Calculated properties

We ran PBEsol+D3(BJ) on Na2Ga2STe3 (P3m1) and found that its N(E) within ~0.2 eV of EF is 0.935 states/eV per atom. We ran PET-OMat-S (machine-learned potential) on Cu2SiS3 (Cmc21) (+1.5% biaxial strain in the (010) plane) and found that its cell volume per atom is 18 Å³/atom. We ran PBEsol on Be2MgS3 (Cc) and found that its calculated VBM–CBM gap is 2.9 eV. When BrCLaN2 (P2_1/m) is calculated with r2SCAN+rVV10, the enthalpy of formation is -1.4 eV per atom.